DFT results

According to DFT (r2SCAN), Hf$_4$RuZn$_3$ (P4/mmm, #123) has a formation enthalpy of -0.38 eV/atom. At the r²SCAN+rVV10 level, Cs$_2$CuScI$_6$ (Fm$\bar{3}$m, #225) shows a formation enthalpy of -1.30 eV/atom. According to DFT (r2SCAN), Sc$_3$ZrAl$_8$ (P3m1, #156) has a formation enthalpy of -0.54 eV/atom. At the DFT (r2SCAN) level, HfAg$_2$Zn$_3$ (P4/mmm, #123) shows a formation enthalpy of -0.10 eV/atom. According to DFT (r2SCAN), Sn$_6$TaOF$_{15}$ (Cc, #9) has a formation enthalpy of -2.63 eV/atom. According to r²SCAN+rVV10, Na2SrBiH (P4/mmm, no. 123) has a formation enthalpy of -0.66 eV/atom. According to r²SCAN+rVV10, La4IrAsS2 (P2/m) has a formation enthalpy of -1.83 eV/atom. At the DFT (r2SCAN) level, Mg$_2$TiRh$_3$ (Cmmm, #65) shows a formation enthalpy of -0.76 eV/atom. At the DFT (r2SCAN) level, CsPm(SO$_4$)$_2$ (P$\bar{3}$, #147) shows a formation enthalpy of -2.23 eV/atom. At the r²SCAN+rVV10 level, Bi$_2$SeS$_2$ (Immm, #71) shows a formation enthalpy of -0.37 eV/atom. At the DFT (r2SCAN) level, Ir$_2$TiGe (I4/mmm, #139) shows a formation enthalpy of -0.69 eV/atom. At the DFT (r2SCAN) level, PtSiAs (Pbca, #61) shows a formation enthalpy of -0.56 eV/atom.